Computed values

Calculations on gaseous ZrC20H40O5 in the saturated vapor over solid Zr2(thd)2(OiPr)6 (molecular crystal, space group P-1, 1 formula unit per primitive cell, an ordered model of a disordered crystal) with PBE0-D4//rev-vdW-DF2 (remark: the same calculation in rev-vdW-DF2 missed its lab check on differences between like compounds; melting and decomposition are ignored; this method overstates metal-organics' vapor pressures, on average over tenfold; a very soft mode may overstate the entropy and pressure) yield a yi at T_sat(1 Torr) of 0.63.
Calculations on gaseous Os2(C5H4Me)2(CO)4 in the saturated vapor over solid Os2(C5H4Me)2(CO)4 (molecular crystal, space group P21/c, 2 formula units per primitive cell, hypothetical packing copied from the Ru analogue) with r2SCAN-D4//rev-vdW-DF2 (remark: the same calculation in rev-vdW-DF2 missed its lab check on differences between like compounds; melting and decomposition are ignored; this method overstates metal-organics' vapor pressures, on average over tenfold) yield a yi at T_sat(1 Torr) of 1.